Computed values

* oxygen adlayer formed by exposing W(110) to 1.38 langmuirs of O2 at 300 K: BEEF-vdW (VASP, hop ceiling: 3, runs: 64) chemisorption energy of the last oxygen atoms added -3.92 eV, average adsorption energy E_ads per oxygen adatom -3.94 eV
* oxygen on two atomic layers of rhenium supported on the (111) face of aluminum: RPA (VASP, free layers: 3, layers: 6) adsorption energy E_ads of O at 1/4 monolayer -3.66 eV
* oxygen on a monolayer of Cu on Ru on Cu(111) at +1% strain: the mean of r2SCAN and BEEF-vdW (remark: a layer is far from its own lattice) adsorption energy E_ads of O at 1/4 monolayer -2.29 eV, E_ads(O) from 1/4 to 1/2 ML -0.14 eV, energy to exchange the top two layers with adsorbed oxygen -0.55 eV atom⁻¹
* O/Zn(1 ML)/Os/Re(0001) (ε = +3%): BEEF-vdW (VASP, free layers: 2, k points: 12, layers: 4, spin orbit: False) adsorption energy E_ads of O at 1/4 monolayer -2.11 eV, frequency of the oxygen vibration normal to the surface at 1/4 ML coverage 348 cm^-1